First-principles data

1. B6NP5 in Pmm2: GFN1-xTB (tight binding) longitudinal wave velocity of the polycrystalline aggregate 10.50 km/s, isotropic aggregate V_S 6.047 km/s, Debye temperature from elastic wave velocities 902.1 K
2. Sr2FeTaO6 in Fm-3m: SevenNet-l3i5 (machine-learned potential) longitudinal wave velocity of the polycrystalline aggregate 6.388 km/s, isotropic aggregate V_S 3.568 km/s, Debye temperature from elastic wave velocities 503.2 K
3. lead monoxide in Fm-3m: LDA longitudinal wave velocity of the polycrystalline aggregate 3.781 km/s, isotropic aggregate V_S 1.847 km/s, Debye temperature from elastic wave velocities 241.5 K
4. Hf3Pt in Pm-3n, at the lattice parameters of Ti3Pt: SevenNet-l3i5 (machine-learned potential) longitudinal wave velocity of the polycrystalline aggregate 5.170 km/s, isotropic aggregate V_S 2.009 km/s, Debye temperature from elastic wave velocities 268.9 K
5. K2NaFeBr6 in Fm-3m: PET-OMat-S (machine-learned potential) (remark: not the ground state) longitudinal wave velocity of the polycrystalline aggregate 3.038 km/s, isotropic aggregate V_S 1.508 km/s, Debye temperature from elastic wave velocities 158.0 K
6. Cu6PbWS8 in F-43m: PET-OMAD-S (machine-learned potential) longitudinal wave velocity of the polycrystalline aggregate 4.048 km/s, isotropic aggregate V_S 1.996 km/s, Debye temperature from elastic wave velocities 247.3 K
7. MgHg2S3 in Cc: PBEsol (remark: doubtful: it relaxed to a cell whose proportions differ from the given one's by over 8%) longitudinal wave velocity of the polycrystalline aggregate 3.687 km/s, isotropic aggregate V_S 1.658 km/s, Debye temperature from elastic wave velocities 192.1 K
8. FeNi5Al in P4/mmm: PBEsol (remark: not the ground state) longitudinal wave velocity of the polycrystalline aggregate 5.792 km/s, isotropic aggregate V_S 2.908 km/s, Debye temperature from elastic wave velocities 427.5 K